{"formula": "silicon-I", "case": "Fe_Si, charge 0, spin 2, about Cs symmetry, nucleus: Si with 3 Si at 2.34 to 2.36 Å and 1 Fe at 2.44 Å, 2.44 Å from the atom with the most spin", "xc": "PBEsol on HSE06 geometries", "remark": "not a gapped ground state in this method", "∫(ρ↑ − ρ↓) dV over the atom's Voronoi cell [electrons]": 0.002}